Crystal & Space group & Case & Functional & Electron affinity [eV] \\
\hline
BiGdO4(001) surface & P21/c & film thickness 11.6 Å & GGA-PBEsol & 5.41 \\
BaV2CoO8 & P-3 & (10-10) surface, 4.5 Å film & DFT-LDA & 7.00 \\
SnBaS3(001) surface & Pnma & film thickness 21.8 Å & r²SCAN+D3(BJ) & 3.72 \\
Zn2Mg2Se3Te(010) surface & Cm & film thickness 4.2 Å & GGA-PBEsol & 3.25 \\
ZnNaRbS2(001) surface & C2/c & film thickness 10.6 Å & MS1 & 1.77 \\
Ti2PbO5(100) surface & Pmmn & film thickness 3.7 Å & GGA-PBEsol & 2.93 \\
TaGaO4(110) surface & I41md & film thickness 11.6 Å & HLE16 & 6.81 \\
Zn2MgF6(10-10) surface & P-31m & film thickness 17.7 Å & r²SCAN+D4 & 2.87 \\
ZnPbTe2 & - & neutral Pb vacancy (VPb) in a sheet, 36 atoms per supercell & HSE & 5.42 \\
SrHN(110) surface & I4mm & film thickness 10.6 Å & HSE12 & 0.92 \\
YAuO & P4/nmm & (100) surface, 5.7 Å film & r²SCAN+rVV10 & 2.95 \\
SnPbMgSe3(11-20) surface & P3m1 & film thickness 8.3 Å & WC & 3.54 \\
ZrHf3S8 & - & S-site Se (SeS) (next to 2 Hf and 1 Zr) in a sheet, sublattice concentration 1/24 & HSE & 4.99 \\
GaSc5N6(010) surface & C2/m & film thickness 9.4 Å & HSEsol & 2.11 \\
ZnSr2PAs(110) surface & Cmc21 & film thickness 12.2 Å & HSE & 1.73 \\
NiNaO2(100) surface & Pmmn & film thickness 5.6 Å & HSE & 3.47 \\